Simulation summary

1. tetragonal Y2SiSe (space group I41/amd), (105) facet: r²SCAN surface energy σ 0.99 J m-2
2. rhombohedral Sr2AsCl (space group R-3m), (10-17) facet: r2SCAN+rVV10 surface energy σ 0.53 J m-2
3. Sc8N5 (space group R-3m), (01-15) surface: r²SCAN surface energy σ 1.81 J m-2
4. Ag3AuTe2 (space group I4132), (110) surface: r2SCAN+rVV10 (remark: may be polar) surface energy σ 0.53 J m-2
5. tetragonal Hg2GeSiAs4 (space group I-4), (101) facet: r2SCAN+rVV10 surface energy σ 0.71 J m-2
6. tetragonal La4Cu3O4S4 (space group I-42m), (001) facet: r²SCAN surface energy σ 0.85 J m-2
7. Li2CdO2 (space group P-3m1), (0001) surface: r²SCAN surface energy σ 0.62 J m-2
8. orthorhombic AuGe4 (space group Ccce), (010) facet, another cut: r²SCAN surface energy σ 0.59 J m-2
9. orthorhombic CdAl4As4Se (space group Imm2), (010) facet: r²SCAN surface energy σ 0.57 J m-2
10. orthorhombic Ag2GeTeS2 (space group Imm2), (011) facet: r²SCAN (remark: may be polar) surface energy σ 0.44 J m-2
11. orthorhombic LaAg4Ga2 (space group Cmmm), (010) facet: PBEsol surface energy σ 1.08 J m-2
12. CaCuCd2 (space group Cmcm), (010) surface: r²SCAN surface energy σ 0.74 J m-2